r2SCAN predicts that SrGa4O7 in #15 has a lattice thermal conductivity in its best direction at 300 K by the Boltzmann equation in r2SCAN of 6.42 W/(m K).

r²SCAN+rVV10 predicts that Ge3TeSe2 in #164 (temperature: 300) (remark: without scattering by electrons; metallic, and in good metals electrons carry most of the heat; the lattice part leaves out scattering by electrons, so may be too high) has a lattice thermal conductivity in its best direction at 300 K by the Boltzmann equation in r2SCAN of 5.95 W/(m K), a mean lattice thermal conductivity with one isotope of each element at 300 K by the Boltzmann equation in r2SCAN of 4.21 W/(m K), a lattice thermal conductivity along a at 300 K by the Boltzmann equation in r2SCAN of 5.95 W/(m K), a lattice thermal conductivity along b at 300 K by the Boltzmann equation in r2SCAN of 5.95 W/(m K) and a lattice thermal conductivity along c at 300 K by the Boltzmann equation in r2SCAN of 0.44 W/(m K).

r2SCAN predicts that RbSb in #19 has a lattice thermal conductivity in its best direction at 300 K by the Boltzmann equation in r2SCAN of 0.45 W/(m K).

r2SCAN gives Lu2ZnS4 in #62 a lattice thermal conductivity in its best direction at 300 K by the Boltzmann equation in r2SCAN of 5.22 W/(m K).

r2SCAN predicts that LiAsTeO6 in #163 has a lattice thermal conductivity in its best direction at 300 K by the Boltzmann equation in r2SCAN of 11.54 W/(m K).

r2SCAN gives BaDyCuTe3 in #63 a lattice thermal conductivity in its best direction at 300 K by the Boltzmann equation in r2SCAN of 2.02 W/(m K).

r2SCAN predicts that Ho2MgTiO6 in #14 has a lattice thermal conductivity in its best direction at 300 K by the Boltzmann equation in r2SCAN of 5.24 W/(m K).

r2SCAN gives β-NaFeO2-type MgSiN2 a lattice thermal conductivity in its best direction at 300 K by the Boltzmann equation in r2SCAN of 60.83 W/(m K).

r²SCAN+rVV10 gives PbGe3Te4 in #160 a lattice thermal conductivity in its best direction at 300 K by the Boltzmann equation in r2SCAN of 1.59 W/(m K).

r2SCAN predicts that CsNa2P in #59 has a lattice thermal conductivity in its best direction at 300 K by the Boltzmann equation in r2SCAN of 1.58 W/(m K).

r²SCAN+rVV10 gives zinc-blende GaSb in F-43m a lattice thermal conductivity in its best direction at 300 K by the Boltzmann equation in r2SCAN of 37.15 W/(m K).

r²SCAN+rVV10 predicts that MgAl2Te4 in #82 has a lattice thermal conductivity in its best direction at 300 K by the Boltzmann equation in r2SCAN of 6.05 W/(m K).